Calculations on tetragonal RuAl$_{3}$ (space group P4$_{2}$/mnm, no. 136) with SevenNet-0 (machine-learned potential) yield an E$_{form}$ of -0.49 eV/atom.